Ga9Ir2Sc3 (space group Immm) was studied in r2SCAN meta-GGA, where its states at the Fermi level equals 0.25 per eV per atom.
C4H14F5N2Sc (space group Ibam) was studied in r2SCAN with spin–orbit coupling, where its valence spin splitting equals 0.00 meV, its valence spin splitting coefficient α equals 0.00 eV Å, its conduction spin splitting equals 0.00 meV and its conduction spin splitting coefficient α equals 0.00 eV Å.